{"compound": "CoAlSi", "space_group": "P21/m", "system": "Cu_Co, 1/12 substitution", "method": "GGA-PBEsol", "N(E) within ~0.4 eV of E_F [states/eV per atom]": 0.456}
{"compound": "wolframite-type magnesium molybdate", "space_group": "P2/c", "system": "Si_Mg, 1/4 substitution", "method": "GGA-PBEsol", "remark": "doubtful: two programs disagree under PBEsol", "highest spin magnetic moment among all atomic sites [Bohr magnetons]": 0.295}
{"compound": "TaMo3S4Se4", "system": "two-dimensional crystal", "method": "r2SCAN meta-GGA", "remark": "doubtful", "E_vac − E_F [eV]": 5.6}
{"compound": "TaNbO5", "space_group": "Cm", "method": "RS-DDH", "calculated bandgap energy [eV]": 5.1}